At the SevenNet-0 (machine-learned potential) level, C2Hf3N (space group P-3m1) shows an elastic constant C44 of 145.8 GPa, a Poisson's ratio (Hill average) of 0.280, a longitudinal speed of sound in a polycrystal of 5.786 km/s, a transverse speed of sound in a polycrystal of 3.198 km/s and an elastic Debye temperature of 459.8 K.
According to PET-MAD-S 1.6 (machine-learned potential), HfMoN3Zr (space group P-6m2) has an elastic constant C44 of 141.2 GPa, a Poisson's ratio (Hill average) of 0.243, a longitudinal speed of sound in a polycrystal of 6.628 km/s, a transverse speed of sound in a polycrystal of 3.859 km/s and an elastic Debye temperature of 572.0 K.
At the PET-OMat-S (machine-learned potential) level, AgAsSr2 (space group R-3m) shows an elastic constant C44 of 17.99 GPa, a Poisson's ratio (Hill average) of 0.243, a longitudinal speed of sound in a polycrystal of 3.229 km/s, a transverse speed of sound in a polycrystal of 1.882 km/s and an elastic Debye temperature of 190.4 K.
According to PET-OMat-S (machine-learned potential), Mg8SeTe7 (space group P3m1) has an elastic constant C44 of 10.95 GPa, a Poisson's ratio (Hill average) of 0.343, a longitudinal speed of sound in a polycrystal of 3.772 km/s, a transverse speed of sound in a polycrystal of 1.845 km/s and an elastic Debye temperature of 191.4 K.
According to PET-MAD-S 1.6 (machine-learned potential), AgAlCd2Se4 (space group I-42m) has an elastic constant C44 of 23.16 GPa, a Poisson's ratio (Hill average) of 0.355, a longitudinal speed of sound in a polycrystal of 3.728 km/s, a transverse speed of sound in a polycrystal of 1.769 km/s and an elastic Debye temperature of 198.4 K.
At the PET-OMat-S (machine-learned potential) level, CN5Ti2W4 (space group P3m1) shows an elastic constant C44 of 122.9 GPa, a Poisson's ratio (Hill average) of 0.275, a longitudinal speed of sound in a polycrystal of 6.625 km/s, a transverse speed of sound in a polycrystal of 3.690 km/s and an elastic Debye temperature of 563.0 K.
In experiments on YAlO3 (perovskite structure, Pnma), the longitudinal speed of sound is 8.12 km/s (polycrystal) and the transverse speed of sound is 4.57 km/s (polycrystal). At the MACE-MPA-0 (machine-learned potential) level, YAlO3 (yttrium monoaluminate) (space group P3m1) shows an elastic constant C44 of 26.04 GPa, a Poisson's ratio (Hill average) of 0.277, a longitudinal speed of sound in a polycrystal of 5.821 km/s, a transverse speed of sound in a polycrystal of 3.233 km/s and an elastic Debye temperature of 455.0 K.
According to PET-OMat-S (machine-learned potential), CSi13 (space group I-4m2) has an elastic constant C44 of 77.50 GPa, a Poisson's ratio (Hill average) of 0.225, a Vickers hardness (empirical estimate) of 9.622 GPa, a longitudinal speed of sound in a polycrystal of 8.679 km/s, a transverse speed of sound in a polycrystal of 5.170 km/s and an elastic Debye temperature of 641.2 K.
At the SevenNet-0 (machine-learned potential) level, HfTa3Ga2N2 (space group P3m1) (remark: doubtful: it relaxed to a cell whose proportions differ from the given one's by over 8%) shows an elastic constant C44 of 60.94 GPa, a Poisson's ratio (Hill average) of 0.370, a longitudinal speed of sound in a polycrystal of 4.528 km/s, a transverse speed of sound in a polycrystal of 2.054 km/s and an elastic Debye temperature of 283.1 K.
According to PET-MAD-S 1.6 (machine-learned potential), V4AlSnC2 (space group P-6m2) has an elastic constant C44 of 117.5 GPa, a Poisson's ratio (Hill average) of 0.212, a longitudinal speed of sound in a polycrystal of 6.933 km/s, a transverse speed of sound in a polycrystal of 4.191 km/s and an elastic Debye temperature of 591.8 K.
According to MACE-MPA-0 (machine-learned potential), AgAs2In3S2 (space group P-4m2) has an elastic constant C44 of 26.80 GPa, a Poisson's ratio (Hill average) of 0.347, a longitudinal speed of sound in a polycrystal of 3.890 km/s, a transverse speed of sound in a polycrystal of 1.881 km/s and an elastic Debye temperature of 208.2 K.
At the PET-OMat-S (machine-learned potential) level, BaLa2InN (space group P4/mmm) shows an elastic constant C44 of 22.27 GPa, a Poisson's ratio (Hill average) of 0.258, a longitudinal speed of sound in a polycrystal of 3.687 km/s, a transverse speed of sound in a polycrystal of 2.105 km/s and an elastic Debye temperature of 224.8 K.
At the PET-OMAD-S (machine-learned potential) level, Mg2N4SiSn (space group I-4) shows an elastic constant C44 of 113.5 GPa, a Poisson's ratio (Hill average) of 0.294, a longitudinal speed of sound in a polycrystal of 7.524 km/s, a transverse speed of sound in a polycrystal of 4.065 km/s and an elastic Debye temperature of 586.0 K.
According to PET-OMAD-S (machine-learned potential), Mo5NbW2 (space group I4/mmm) has an elastic constant C44 of 80.73 GPa, a Poisson's ratio (Hill average) of 0.334, a longitudinal speed of sound in a polycrystal of 5.546 km/s, a transverse speed of sound in a polycrystal of 2.767 km/s and an elastic Debye temperature of 369.5 K.
According to PET-OMAD-S (machine-learned potential), PdTa (space group P4/nmm) has an elastic constant C44 of 102.6 GPa and a Poisson's ratio (Hill average) of 0.376.
At the Stillinger-Weber (force field) level, CdZn4S2Te3 (space group R3m) shows an elastic constant C44 of 26.35 GPa, a Poisson's ratio (Hill average) of 0.315, a longitudinal speed of sound in a polycrystal of 4.704 km/s, a transverse speed of sound in a polycrystal of 2.445 km/s and an elastic Debye temperature of 275.3 K.
According to MACE-MPA-0 (machine-learned potential), AsGeTi (space group P4/nmm) has an elastic constant C44 of 43.20 GPa, a Poisson's ratio (Hill average) of 0.281, a longitudinal speed of sound in a polycrystal of 5.703 km/s, a transverse speed of sound in a polycrystal of 3.149 km/s and an elastic Debye temperature of 409.5 K.
At the PET-OMAD-S (machine-learned potential) level, Ag2ZnSnS4 (AZTS) (space group I-42m) shows an elastic constant C44 of 27.84 GPa, a Poisson's ratio (Hill average) of 0.360, a longitudinal speed of sound in a polycrystal of 4.271 km/s, a transverse speed of sound in a polycrystal of 1.996 km/s and an elastic Debye temperature of 237.9 K.
According to PET-OMat-S (machine-learned potential), C4TaV2W (space group P3m1) has an elastic constant C44 of 120.6 GPa, a Poisson's ratio (Hill average) of 0.277, a longitudinal speed of sound in a polycrystal of 7.142 km/s, a transverse speed of sound in a polycrystal of 3.964 km/s and an elastic Debye temperature of 607.0 K.
According to DFT-HSE06, AgCuHf (space group I4mm) has an elastic constant C44 of 59.69 GPa and a Poisson's ratio (Hill average) of 0.374.
At the PET-OMAD-S (machine-learned potential) level, BiIn2P (space group I-42d) shows an elastic constant C44 of 27.06 GPa, a Poisson's ratio (Hill average) of 0.310, a longitudinal speed of sound in a polycrystal of 3.373 km/s, a transverse speed of sound in a polycrystal of 1.770 km/s and an elastic Debye temperature of 187.9 K.
According to PET-OMat-S+D3(BJ) (machine-learned potential), AlPSSi (space group P3m1) has an elastic constant C44 of 15.04 GPa and a Poisson's ratio (Hill average) of 0.223.
According to PET-MAD-S 1.6 (machine-learned potential), Ga3Al4P6Sb (space group R3m) has an elastic constant C44 of 38.65 GPa, a Poisson's ratio (Hill average) of 0.258, a Vickers hardness (empirical estimate) of 6.503 GPa, a longitudinal speed of sound in a polycrystal of 6.192 km/s, a transverse speed of sound in a polycrystal of 3.535 km/s and an elastic Debye temperature of 420.6 K.
At the PET-MAD-S 1.6 (machine-learned potential) level, InSTeY (space group R3m) shows an elastic constant C44 of 14.64 GPa, a Poisson's ratio (Hill average) of 0.301, a longitudinal speed of sound in a polycrystal of 3.423 km/s, a transverse speed of sound in a polycrystal of 1.825 km/s and an elastic Debye temperature of 194.8 K.